At the RPBE level, silver volume diffusion in crystalline fcc rhodium (remark: the same calculation in r2SCAN missed its lab check) shows an energy of substitutional Ag relative to the lowest-energy Ag configuration there of 0.00 eV and an excess energy of the Ag_Rh–V_Rh defect complex over the most favorable Ag state there of 1.50 eV.